formula; space group; functional; shear modulus (Hill average) [GPa]; Young's modulus (Hill average) [GPa]; elastic constant C11 [GPa]; elastic constant C12 [GPa]; elastic constant C13 [GPa]; elastic constant C33 [GPa]
Sc3CuO; P4/mbm; MACE-MPA-0 (machine-learned potential); 58.73; 147.2; 179.5; 44.90; 71.24; 159.2